First-principles data

At the vdW-DF2 level, Mg_In (6-fold site) in InSr2 (space group P31m) (1 in 9) shows a density of states within about 0.4 eV of the Fermi level of 0.968 states/eV per atom.